At the r²SCAN+rVV10 level, the reaction Si-Si + HBr → Si-Br + H-Si of one molecule with one Si-Si bond in hydrogenated amorphous silicon, with 10% H (modelled as H12Si108) (at one 2.43 Å bond picked for a low product, with the attacked Si bonded to 4 Si, and the leaving Si to 4 Si at angles of 62°, 91° and 119° to the bond) (remark: a learned potential made the glass) shows a theoretical gap of the cell at Γ (before the molecule comes) of 1.17 eV. At the PBE0-D3(BJ) on r²SCAN+rVV10 geometries level, the reaction La-O + HBr → La-Br + H-O of one molecule with one La-O bond in amorphous-phase La₂O₃ (at one 2.48 Å bond picked as typical, with the attacked La bonded to 7 O, and the leaving O to 4 La at angles of 93°, 98° and 103° to the bond) (remark: a learned potential made the glass) shows a theoretical gap of the cell at Γ (before the molecule comes) of 5.51 eV.